Computed values

compound; space group; system; lab value; theory; remark; surface energy [J/m2]
In₂Te₅ (diindium pentatelluride); I4/m, no. 87; (100)-oriented surface, 12.0 Å film; -; PBEsol; -; 0.24
B2 nickel monoaluminide(110) surface; Pm3̄m, no. 221; 10.1 Å film; -; EAM (force field); -; 1.23
Rh (metallic rhodium); Fm3̄m, no. 225; (111)-oriented surface, 10.9 Å film; -; PET-MAD-S 1.6 (machine-learned potential); -; 2.27
LiBiO₃ (lithium bismuthate); R3̄c, no. 167; (112̄0)-oriented surface, 8.1 Å film; -; SevenNet-0+D3(BJ) (machine-learned potential); -; 1.25
NbMo₂(100) surface; Fmmm, no. 69; 8.0 Å film; -; PBE; -; 3.08
chalcopyrite CGSe(110) surface; -; 8.0 Å film; -; PET-OMAD-S (machine-learned potential); -; 0.39
B3NP2; Imm2; (100) surface, 9.0 Å film; -; PET-OMat-S (machine-learned potential); -; 1.10
RuCoAl₂(110) surface; P4/mmm, no. 123; 4.1 Å film; -; MACE-MPA-0 (machine-learned potential); -; 2.13
bcc elemental tantalum(110) surface; -; 4.6 Å film; Ta (Im-3m): mean surface energy = 2.5 J/m² (solid-vapor, at the melting point); optB88-vdW; doubtful: it includes the strain energy of another functional's geometry; 2.56
hexagonal WC; P-6m2; (11-20) surface, 5.8 Å film; WC (P-6m2): mean surface energy = 2.8 J/m²; PET-MAD-S 1.6 (machine-learned potential); -; 3.97
rock-salt HfC; Fm-3m; (110) surface, 6.5 Å film; HfC (phase not stated): mean surface energy = 1.825 J/m² (1773 K, multiphase equilibrium); LDA; -; 3.99
HfSnS4; Imma; (110) surface, 10.2 Å film; -; PET-MAD-S 1.6 (machine-learned potential); -; 0.52
HgZnSe₂(112̄0) surface; R3m, no. 160; 8.5 Å film; -; SevenNet-l3i5 (machine-learned potential); -; 0.17
SrGe₂ (strontium digermanide); P3̄m1, no. 164; (112̄0)-oriented surface, 8.2 Å film; -; PET-OMat-S (machine-learned potential); -; 0.64
Al₂Cu(112̄0) surface; P3̄m1, no. 164; 7.1 Å film; -; PBEsol; -; 1.27
AuCuSn₂(010) surface; Imm2, no. 44; 16.0 Å film; -; MACE-MPA-0 (machine-learned potential); -; 0.76